Calculated properties

1. ordered ZnTe0.8Se0.2 (P3m1, No. 156): MPB, on r2SCAN+rVV10 with the gap of HSE06 minimum pitch between two waveguides at 1550 nm 1427 nm
2. AgCuSb2Se4 (C2/c): MPB, on r2SCAN with the gap of HSE06 minimum pitch between two waveguides at 1550 nm 972 nm
3. SnGe7B24 (Cm): MPB, on r2SCAN with the gap of HSE06 minimum pitch between two waveguides at 1550 nm 1031 nm
4. Zn6Ga2Sb4Te5 (P2_1, No. 4), gap: HSE06, wavelength: 1550, height: 310: MPB, on r2SCAN+rVV10 with the gap of HSE06 minimum pitch between two waveguides at 1550 nm 1113 nm
5. Zn4Sb2Te3 (P2_12_12, No. 18): MPB, on r2SCAN+rVV10 with the gap of HSE06 minimum pitch between two waveguides at 1550 nm 1178 nm
6. MoN2H2 (P6_3/mmc, No. 194): MPB, on r2SCAN+rVV10 with the gap of HSE06 minimum pitch between two waveguides at 1550 nm 1088 nm
7. AgCu2PSe4 (I-42m, No. 121): MPB, on r2SCAN with the gap of HSE06 minimum pitch between two waveguides at 1550 nm 1177 nm
8. AgGa2P5 (I-42m): MPB, on r2SCAN with the gap of HSE06 minimum pitch between two waveguides at 1550 nm 995 nm
9. Ag2Ge2Sb2Se5S (P2_1, No. 4): MPB, on r2SCAN with the gap of HSE06 minimum pitch between two waveguides at 1550 nm 922 nm
10. alpha-Zr2N2S: MPB, on r2SCAN with the gap of HSE06 minimum pitch between two waveguides at 1550 nm 1325 nm
11. VTcN4H4 (Pbcm): MPB, on r2SCAN+rVV10 with the gap of HSE06 minimum pitch between two waveguides at 1550 nm 1010 nm
12. BeSbAs (P41212): MPB, on r2SCAN with the gap of HSE06 minimum pitch between two waveguides at 1550 nm 1072 nm
13. CuGaGeSiP4 (I-4): MPB, on r2SCAN with the gap of HSE06 minimum pitch between two waveguides at 1550 nm 1039 nm